Calculated properties

Crystal, Space group, Case, Method, Strain energy Es [meV per atom], Average in-plane stress (tensile positive) [GPa]
KIF2, #194, biaxially strained by -3% in the (10-10) plane, PET-MAD-S 1.6 (machine-learned potential), 5.872, -1.222